With r2SCAN+rVV10, we obtain for a surface Cu atom (bonded to 7 Cu, and to Si of the adsorbate; 0.1 Å above the adsorbate-free surface's top heavy atom; one of 2 alike) beside the adsorbed product of the step SiMe3(NMe2) → SiMe3* + NMe2* on Cu(110) (clean surface) (surface concentration Γ = 0.93 nm⁻²) (remark: the product may have lower forms) a Cu-Cu bond length (min) of 2.42 angstrom, a longest Cu–Cu bond length of 2.59 angstrom and a copper–silicon bond distance to the adsorbate of 2.51 angstrom.